First-principles data

PET-MAD-S 1.6 (machine-learned potential) run on Y2Sc5N7 [R-3m] (remark: without LO-TO splitting) finished: top zone-centre optical mode = 634 cm^-1